Simulation summary

When monoclinic tantalum trisulfide (P2₁/m) (at a temperature of 600 K) is calculated with r2SCAN+rVV10, the median speed (heat carriers along the best direction) is 2.0 km/s and the median lifetime (heat carriers along the best direction) is 5.9 ps.

When MnTa2O6 (P42/mnm) (at 600 K) is calculated with r2SCAN+U, the frequency below which heat is carried in 100 nm grains (50%) is 85 cm-1 and the frequency below which heat is carried in 100 nm grains (90%) is 298 cm-1.

When KNaNbOF5 (Pna21) is calculated with r²SCAN, the rms displacement at 298 K (K, a) is 0.164 Å, the rms displacement at 298 K (K, b) is 0.128 Å, the rms displacement at 298 K (K, c) is 0.132 Å, the rms displacement at 298 K (Na, a) is 0.123 Å, the rms displacement at 298 K (Na, b) is 0.132 Å and the rms displacement at 298 K (Na, c) is 0.125 Å.

We ran r2SCAN + spin-orbit coupling on holes in Mg2CdO3 (Cc) and found that its Seebeck coefficient at 300 K (doping 1e+18 per cm³) is 736 μV/K, its Seebeck coefficient at 300 K (doping 1e+19 per cm³) is 538 μV/K, its Seebeck coefficient at 300 K (doping 1e+20 per cm³) is 341 μV/K and its Seebeck coefficient at 300 K (doping 1e+21 per cm³) is 154 μV/K.